First-principles data

Task: estimate the PBEsol result for NaCl-type ScAs (P = 15 GPa) (remark: without LO-TO splitting).
Answer: highest phonon wavenumber at q = 0 (without LO–TO splitting) 312 cm^-1